At the DFT (PBEsol) level, tetragonal HfTaMoRu in P4mm shows a cell volume per atom of 16 Å³/atom.